Compound, Symmetry, System, Method, Change in volume [%]
Pb5S4Se, "I4/mmm, #139", 6 GPa, LDA, -7.865